| compound | space group | case | theory | result |
|---|---|---|---|---|
| orthorhombic Ti5Ga6 | Cmmm, no. 65 | - | DFT (PBEsol) | density of states within about 0.4 eV of the Fermi level 0.669 states/eV per atom |
| Ti3AlC2 MAX phase | - | - | r2SCAN+D3(BJ) | density of states within about 0.4 eV of the Fermi level 0.293 states/eV per atom |
| monoclinic W6Si3C2N | P2, no. 3 | under biaxial strain of +1% in the (001) plane, other dimensions fixed | DFT (PBEsol) | density of states within about 0.4 eV of the Fermi level 0.476 states/eV per atom; energy relative to the unstrained cell 4.991 meV/atom; mean in-plane stress, positive in tension 5.994 GPa |
| tetragonal HfFe4Al8 | I4/mmm, no. 139 | 10 GPa | DFT-LDA | density of states within about 0.4 eV of the Fermi level 0.556 states/eV per atom; spin polarisation near the Fermi level -3.52 %; largest spin moment on one atom 1.025 μB; magnetocrystalline anisotropy (positive for an easy axis) -0.130 meV/atom; magnetocrystalline anisotropy per volume (positive for an easy axis) -1.662 MJ/m³; orbital moment of the most magnetic element 0.023 μB |
| tetragonal La4ZnCdAs8 | I-42m, no. 121 | under uniaxial strain of +1.5% in the [100] direction | MS0 | density of states within about 0.4 eV of the Fermi level 0.253 states/eV per atom |
| trigonal NbTiCo10 | P312, no. 149 | 1.5 GPa | DFT (PBEsol) | density of states within about 0.4 eV of the Fermi level 1.274 states/eV per atom; spin polarisation near the Fermi level -32.19 %; largest spin moment on one atom 1.240 μB |
| orthorhombic In6NSb5 | Pmmm, no. 47 | - | DFT (PBEsol) | density of states within about 0.4 eV of the Fermi level 0.521 states/eV per atom |
| monoclinic Mg3CdHf4Co6 | Pm, no. 6 | - | DFT (PBEsol) | density of states within about 0.4 eV of the Fermi level 0.797 states/eV per atom |